Within PBEsol, Y3Fe2Mg [P4/mmm, no. 123] is found to have a softest optical mode frequency at q = 0 (negative if unstable) of 63.46 1/cm. RbCrF6 [R-3] (-3.6% biaxial strain in the (0001) plane) was studied in HSE06, where its softest optical mode frequency at q = 0 (negative if unstable) equals -249.4 1/cm.